First-principles data

r2SCAN+rVV10 predicts that the reaction O-Ru(EtCp)* + H2 → O-RuH* + EtCpH (co-reactant's ligand exchange; following O-H* + Ru(EtCp)(dmpd) → O-Ru(EtCp)* + Hdmpd; the grafted Ru is bonded to one O and one OH of the surface; dmpd = 2,4-dimethylpentadienyl) on α-cristobalite SiO2(101) with 4.9 single silanols per nm² (1.63 nm² cell) (remark: the reference surface relaxed to a lower form; the saddle covers only part of the step) has a d(H–C) at the TS (bond formed) of 2.50 Å, a d(Ru–H) at the TS (bond formed) of 1.61 Å, a d(H–H) at the TS (bond cleaved) of 1.31 Å, a length of the shortest of 5 scissile Ru–C bonds in the TS geometry of 2.10 Å, a TS bond length r(Ru–C), longest of 5 bonds broken in the reaction of 2.31 Å and a lower-bound estimate of the transition structure's imaginary frequency of 269 cm-1.
r2SCAN+rVV10 gives the reaction O-AlMe2* → O-Al(CH2)* + CH4 (hydrogen transfer between ligands; following O-H* + AlMe3 → O-AlMe2* + CH4; the grafted Al is bonded to one O and one OH of the surface) on hydroxyl-covered α-Al2O3(0001) surface bearing 15.3 bridging OH groups nm⁻² (1.37 nm² cell) a d(H–C) at the TS (bond formed) of 1.37 Å, a d(C–H) at the TS (bond cleaved) of 1.55 Å, a d(Al–C) at the TS (bond cleaved) of 2.42 Å and a lower-bound estimate of the transition structure's imaginary frequency of 1332 cm-1.
r2SCAN+rVV10 predicts that the reaction O-H* + HfCp2Me2 → O-Hf(C5H5)2Me* + CH4 (HfCp2Me2 = bis(cyclopentadienyl)dimethylhafnium) on β-Si3N4(0001) with 6.0 OH/nm² and 6.0 NH/nm² (1.50 nm² cell) (remark: the slab has a lower form) has a dTS(H–C) of the bond formed in the reaction of 1.33 Å, a dTS(Hf–O) of the bond formed in the reaction of 3.31 Å, a dTS(O–H) of the bond cleaved in the reaction of 1.29 Å, a dTS(Hf–C) of the bond cleaved in the reaction of 2.38 Å, a lower bound on the imaginary frequency along the reaction coordinate at the transition state of 983 cm-1 and a zero-point energy correction to the transition-state energy relative to the separated reactants of -0.04 eV.
r2SCAN+rVV10 gives the reaction O-H* + Ru(C6H6)(chd) → O-Ru(chd)(C6H6·H)* (Ru(C6H6)(chd) = (benzene)(1,3-cyclohexadiene)ruthenium) on a-HfO2 (6.7 OH/nm²) (1.19 nm² cell) (remark: one patch of a glass that a learned potential made) a dTS(H–C) of the bond formed in the reaction of 1.33 Å, a dTS(Ru–O) of the bond formed in the reaction of 2.20 Å, a dTS(O–H) of the bond cleaved in the reaction of 1.31 Å and a lower bound on the imaginary frequency along the reaction coordinate at the transition state of 1149 cm-1.
r2SCAN+rVV10 gives the reaction O-H* + ZnEt2 → O-ZnEt* + C2H6 (first ligand exchange) on a-InGaZnO4 with 6.9 OH/nm² (1.16 nm² cell) (remark: one patch of a glass that a learned potential made) a d(H–C) at the TS (bond formed) of 1.36 Å, a d(Zn–O) at the TS (bond formed) of 2.96 Å, a d(O–H) at the TS (bond cleaved) of 1.30 Å, a d(Zn–C) at the TS (bond cleaved) of 2.13 Å and a lower-bound estimate of the transition structure's imaginary frequency of 1098 cm-1.
r2SCAN+rVV10 gives the reaction O-H* + Ru(cymene)(chd) → O-Ru(chd)(cymene·H)* (Ru(cymene)(chd) = (1,3-cyclohexadiene)(p-cymene)ruthenium) on OH-covered Cu2O(100) (5.6 bridging OH per nm²), a model for native Cu oxide (1.43 nm² cell) a dTS(H–C) of the bond formed in the reaction of 1.29 Å, a dTS(Ru–O) of the bond formed in the reaction of 2.23 Å, a dTS(O–H) of the bond cleaved in the reaction of 1.35 Å and a lower bound on the imaginary frequency along the reaction coordinate at the transition state of 988 cm-1.
r2SCAN+rVV10 gives the reaction C4H7O* + H2O → butanal + OH* at a full inhibitor layer of butanal (bound by butanal → C4H7O* + ½ H2; 5.9 per nm²) on clean (110) facet of Mo (1.54 nm² cell) (remark: the reference surface relaxed to a lower form) a dTS(H–C) of the bond formed in the reaction of 1.46 Å, a dTS(O–H) of the bond cleaved in the reaction of 1.18 Å, an O-Mo interatomic distance at the TS geometry (min. of 3 bonds broken in the reaction) of 2.16 Å, a longest oxygen–molybdenum distance in the transition state among the 3 such bonds broken in the reaction of 2.95 Å, a lower bound on the imaginary frequency along the reaction coordinate at the transition state of 1176 cm-1 and a zero-point energy correction to the transition-state energy relative to the separated reactants of -0.04 eV.
r2SCAN+rVV10 predicts that the reaction Ru(EtCp)2 → C14H17Ru* + H* (dissociative adsorption) on unpassivated Ru(0001) surface (1.01 nm² cell) (remark: crowded by its periodic images) has a d(H–C) at the TS (bond cleaved) of 1.54 Å and a lower-bound estimate of the transition structure's imaginary frequency of 1001 cm-1.